Calculated properties

PBEsol predicts that a thin (110)-oriented layer of PdAl (about 10 Å thick, with Ga for the outermost Al) (remark: doubtful) has an average DOS within approximately ±0.2 eV of the Fermi level of 0.432 states/eV per atom.